Formula, Symmetry, Case, Method, Remark, Result
As2 Mg2 Na1 Rb1, #99, -, PBEsol, -, calculated electronic band gap 0.79 eV
S2 Se1 Te1 Zn4, #6, +1.6% uniaxial strain along [100], PBEsol, -, calculated electronic band gap 0.82 eV
CaMg5As4, P-3m1, "-4.5% biaxial strain in the (10-10) plane, other dimensions held", HSE12, -, lowest optical phonon frequency at Γ (imaginary shown as negative) 77.35 cm-1
As1 B1 Ga3 P3, #38, -, rev-vdW-DF2, -, me* 0.25 m_e
barium zinc fluoride (BaZnF4), #63, -, r²SCAN, without LO-TO splitting, highest optical phonon frequency at Γ 530 cm-1
N3 Ta2 W1, #155, -, LDA, -, density of states N(E) averaged over approximately EF ± 0.4 eV 0.329 states/eV per atom; mixing enthalpy with respect to P-6m2 WN and P-6m2 TaN -14.72 meV per atom
P3 Y2 Zr1, #139, -, PBEsol, -, density of states N(E) averaged over approximately EF ± 0.2 eV 0.260 states/eV per atom; Voigt–Reuss–Hill shear modulus 72.25 GPa; E_Hill 177.3 GPa; elastic constant C11 197.2 GPa; elastic constant C12 97.36 GPa; elastic constant C13 27.82 GPa
Cu2 Ni1 W1, #99, -, PBEsol, -, E_form 0.09 eV/atom